DFT results

[GFN1-xTB (tight binding)] Sn2Si4CGe5 (R3): modulus of rigidity (Hill average) = 15.99 GPa, E_Hill = 44.81 GPa, second-order elastic constant C11 = 113.4 GPa, second-order elastic constant C12 = 53.49 GPa, second-order elastic constant C13 = 52.71 GPa, second-order elastic constant C33 = 136.7 GPa
[TM] Sr2UNiO6 (Fm-3m): magnetic moment = 0.20 μB per atom
[DFT-HSE06] LuPdSn (P31m), neutral Lu interstitial, periodic cell with 27 atoms: density of states within about 0.4 eV of the Fermi energy = 0.298 states/eV per atom
[DFT-PBEsol] Ca2Pd6Sb (100) surface (C2/m), d_slab = 19.0 Å: surface energy γ = 1.24 J/m^2